DFT results

| Formula | Space group | System | Functional | Work function φ [eV] |
|---|---|---|---|---|
| ZrTiNi2Cu2Al2 | P-4m2 | (101) surface, ending in half a plane of Cu over ZrTi | DFT (r2SCAN) | 3.2 |
| WRu3 | P-6m2 | (10-11) surface plane, terminated by Ru over W | DFT (r2SCAN) | 4.7 |
| TaW | Imma | (1 0 1) surface plane, terminated by W over Ta | DFT (r2SCAN) | 3.9 |
| SrCaPd2Zn | Imm2 | (1 0 1) surface plane, terminated by Sr over 2 Pd | DFT (r2SCAN) | 2.1 |
| SrFeCoGe2 | I-4m2 | (103) surface, ending in half a plane of Fe over Co | DFT (r2SCAN) | 3.5 |
| PrMn2Si2 | I4/mmm | (101) surface, ending in Pr over Mn | DFT (r2SCAN) | 2.7 |
| Sc3MgRh2 | P4/mmm | (0 0 1) surface plane, terminated by Sc over Rh | DFT (r2SCAN) | 3.5 |
| La6In2CO | Fm-3m | (1 1 1) surface plane, terminated by La3In over C | DFT (r2SCAN) | 3.0 |